Q: What does ωB97X-D3(BJ) give for the transition state of the gas-phase oxygen transfer Cu(hfac) + N2O → CuO(hfac) + N2 (singlet path; hfac: hexafluoroacetylacetonate) (remark: spin-contaminated)?
A: The length of the N-O bond being cleaved is 1.51 angstrom, the N-O Mayer bond order (breaking bond) is 0.64, the d(Cu–O) of the forming bond is 1.79 angstrom and the Mayer bond order (MBO) of the Cu–O bond being formed is 0.94.

Task: estimate the ωB97X-D3(BJ) result for an intermediate of the gas-phase oxygen transfer Ru(CO)3 + N2O → RuO(CO)3 + N2 (singlet, in which the incoming O or N is bound to a CO's carbon, off the path).
Answer: d(N–O) for the bond broken by the reaction 3.75 angstrom, N-O MBO (bond broken on reaction) 0.00, Ru-O bond distance (bond that forms during the reaction) 3.04 angstrom and Ru–O Mayer BO (bond made in the reaction) 0.10

Q: What does ωB97X-D3(BJ) give for the gas-phase transition state of IrCl(CO)2 + N2O -> IrOCl(CO)2 + N2 (O transfer) (singlet path)?
A: The length of the N-O bond being cleaved is 1.66 angstrom, the N-O Mayer bond order (breaking bond) is 0.48, the d(Ir–O) of the forming bond is 1.91 angstrom and the Mayer bond order (MBO) of the Ir–O bond being formed is 0.92.

Q: What does ωB97X-D3(BJ) give for the transition state of the gas-phase oxygen transfer Ir(acac)(cod) + N2O → IrO(acac)(cod) + N2 (singlet path; acac: acetylacetonate, cod: 1,5-cyclooctadiene) (remark: spin-contaminated)?
A: The length of the N-O bond being cleaved is 1.56 angstrom, the N-O Mayer bond order (breaking bond) is 0.67, the d(Ir–O) of the forming bond is 2.11 angstrom and the Mayer bond order (MBO) of the Ir–O bond being formed is 0.62.